{"compound": "ScRh2NiB", "space_group": "P4/mmm", "method": "PET-OMat-S (machine-learned potential)", "mean atomic volume [Å3/atom]": 13}
{"compound": "Zn7CuO8", "space_group": "P4/mmm", "system": "+2% biaxial strain in the (110) plane", "method": "SevenNet-l3i5 (machine-learned potential)", "elastic strain energy [meV/atom]": 6.362, "mean in-plane stress σ∥ (positive = tensile) [GPa]": 5.055}
{"compound": "VLi₃O₄", "space_group": "I4/mmm, No. 139", "system": "on the lattice of Li3NbO4", "method": "PBEsol", "isotropic shear modulus μ (Hill approximation) [GPa]": 72.44, "modulus of elasticity (Hill average) [GPa]": 161.3, "elastic stiffness coefficient c11 [GPa]": 173.6, "elastic stiffness coefficient c12 [GPa]": 54.76, "elastic stiffness coefficient c13 [GPa]": 34.70, "elastic stiffness coefficient c33 [GPa]": 80.78}
{"compound": "In₆PAs₅", "space_group": "C222, No. 21", "method": "SOGGA11", "heat of formation [eV per atom]": -0.2}
{"compound": "Al₂CuCo₂Ti", "space_group": "Amm2, No. 38", "method": "PET-OMat-S (machine-learned potential)", "isotropic shear modulus μ (Hill approximation) [GPa]": 54.32, "modulus of elasticity (Hill average) [GPa]": 144.8, "Hill-averaged Poisson ratio": 0.333, "aggregate compressional wave velocity VP [km/s]": 5.918, "transverse elastic wave velocity in the polycrystal [km/s]": 2.963, "Debye temperature from elastic constants [K]": 424.5}
{"compound": "CoWGe", "space_group": "Pnma, No. 62", "method": "OFR2", "DOS near EF (about ±0.4 eV) [states/eV per atom]": 0.684}
{"compound": "CrRbSe₂O₈", "space_group": "P3̄, No. 147", "system": "spins parallel", "method": "PBE0-1/3", "largest atomic spin magnetic moment [μ_B]": 2.856}
{"compound": "AgW", "space_group": "Pm3̄m, No. 221", "system": "at 3 GPa", "method": "MACE-MPA-0 (machine-learned potential)", "mean atomic volume [Å3/atom]": 16}
{"compound": "W₃HfN₂", "space_group": "P4mm, No. 99", "method": "PET-OMat-S (machine-learned potential)", "isotropic shear modulus μ (Hill approximation) [GPa]": 132.3, "modulus of elasticity (Hill average) [GPa]": 344.3, "elastic stiffness coefficient c11 [GPa]": 416.9, "elastic stiffness coefficient c12 [GPa]": 240.0, "elastic stiffness coefficient c13 [GPa]": 197.8, "elastic stiffness coefficient c33 [GPa]": 491.9}
{"compound": "MoCuO₄", "space_group": "Cmcm, No. 63", "system": "+2.4% uniaxial strain along [100], other dimensions held", "method": "PBEsol", "largest atomic spin magnetic moment [μ_B]": 0.608, "elastic strain energy [meV/atom]": 4.067, "uniaxial normal stress (compression negative) [GPa]": 4.694}
{"compound": "C₁₂H₈O₂S", "space_group": "C2/c, No. 15", "system": "at 1.5 GPa", "method": "B3PW91", "theoretical minimum direct energy gap [eV]": 4.075}
{"compound": "CdHgTeSe", "space_group": "P4/mmm, No. 123", "method": "HSE06", "remark": "doubtful: it includes the strain energy of another functional's geometry", "heat of formation [eV per atom]": -0.3}
{"compound": "ordered Hf₀.₂₅Zr₀.₇₅P", "space_group": "P6̄m2, No. 187", "method": "r2SCAN", "DOS near EF (about ±0.4 eV) [states/eV per atom]": 0.298, "configurational energy (P3m1 ordering taken as zero) [meV/atom]": 0.020}
{"compound": "AuCuBi2O2S2", "space_group": "P-4m2", "method": "evGW0@r²SCAN", "theoretical minimum direct energy gap [eV]": 1.181, "median optical transition energy [eV]": 4.708}
{"compound": "PtZr₂HfSe₈", "space_group": "P1, No. 1", "method": "r²SCAN+D3(BJ)", "ρ [g/cc]": 6.753, "mean nearest-neighbour distance [Å]": 2.600, "lattice constant a [Å]": 7.159, "lattice constant b [Å]": 7.241, "lattice constant c [Å]": 13.23}
{"compound": "Zn₂Cd₃S₃Te₂", "space_group": "I4̄m2, No. 119", "method": "PBEsol", "Debye temperature from elastic constants [K]": 217.8}
{"compound": "ordered GeTe₀.₅S₁.₅", "space_group": "C2, No. 5", "system": "-0.5% uniaxial strain along [010]", "method": "r2SCAN", "mean atomic volume [Å3/atom]": 27}
{"compound": "GaAlNp", "space_group": "P6/mmm, No. 191", "system": "+2.4% biaxial strain in the (0001) plane", "method": "HISS", "remark": "doubtful: the cells may be in different spin or electronic states, so their differences needn't come from the stated change", "DOS near EF (about ±0.4 eV) [states/eV per atom]": 0.438, "spin polarisation in the vicinity of the Fermi level [%]": 12.31, "largest atomic spin magnetic moment [μ_B]": 3.913}
{"compound": "hexagonal YSi₂", "system": "-2% uniaxial strain along [0001]", "method": "PBEsol", "DOS near EF (about ±0.2 eV) [states/eV per atom]": 0.580, "average vF [10⁵ m/s]": 6.837, "elastic strain energy [meV/atom]": 3.044, "uniaxial normal stress (compression negative) [GPa]": -2.576}
{"compound": "ULa₆O₁₂", "space_group": "R3̄, No. 148", "system": "+1.5% biaxial strain in the (0001) plane", "method": "PBEsol", "theoretical minimum direct energy gap [eV]": 2.054}
{"compound": "Al", "space_group": "Im-3m", "system": "at 2.5 GPa", "method": "HSE06", "DOS near EF (about ±0.2 eV) [states/eV per atom]": 0.347, "average vF [10⁵ m/s]": 18.54}
{"compound": "SiAl₂C", "space_group": "R3̄m, No. 166", "method": "MACE-MPA-0 (machine-learned potential)", "heat of formation [eV per atom]": 0.1}
{"compound": "GaMo₂C", "space_group": "P6̄m2, No. 187", "method": "CHGNet 0.3.0 (machine-learned potential)", "mean atomic volume [Å3/atom]": 13}
{"compound": "WTa₃", "space_group": "Immm, No. 71", "method": "MGGAC", "DOS near EF (about ±0.2 eV) [states/eV per atom]": 0.860, "average vF [10⁵ m/s]": 5.152}